Simulation summary

A substitutional germanium atom complexed with a carbon interstitial in diamond cubic silicon (Fd-3m) (charge -1, spin 1/2, about Cs symmetry, nucleus: Si with 4 Si at 2.37 to 2.44 Å, 3.37 Å from the atom with the most spin) was studied in PBEsol on HSE06 geometries, where its spin density integrated over the atom's Voronoi cell equals 0.034 electrons.
Within HSE06, interstitial silicon in 4H-silicon carbide (4H polytype, charge -1, spin 1/2, about C1 symmetry, nucleus: Si with 2 C at 1.84 to 1.87 Å and 4 Si at 2.04 to 2.55 Å, part of the defect, 2.04 Å from the atom with the most spin) (remark: this charge is never the stable one) is found to have a spin density integrated over the atom's Voronoi cell of 0.024 electrons, a spin-up minus spin-down p occupation in the atom's PAW sphere of 0.009 electrons and a d contribution to the site's PAW-sphere spin magnetisation of 0.002 electrons.